Computed values

When Ir substituting for one Si atom in the outermost atomic layer of Si-terminated IrSi(011) (axes b < a < c) is calculated with rev-vdW-DF2, the z(Ir) − z(top atoms of clean surface) is 0.28 Å, the distance of Ir from the ideal lattice position is 0.41 Å, the shortest d(Ir–Si) is 2.46 Å, the distance between Ir and its nearest Ir neighbour is 2.52 Å, the Bader charge on Ir is -0.28 e and the largest atomic displacement in the host lattice is 0.21 Å.